A Ga atom (bonded to 4 O; 3.73 Å from the defect) at an O vacancy (charge +2; the missing O was bonded to 1 In, 1 Ga and 2 Zn; nearest metals Zn at 2.1 Å, In at 2.2 Å, Zn at 2.3 Å, Ga at 2.6 Å and Ga at 3.6 Å) in amorphous InGaZnO4 (cooled at 3 K/ps) was studied in r²SCAN (remark: such values missed their lab check; a learned potential made the glass; includes a lasting rearrangement of the glass), where its C_Q (e²qQ/h) of ⁷¹Ga equals 19.2 MHz and its quadrupolar asymmetry equals 0.83.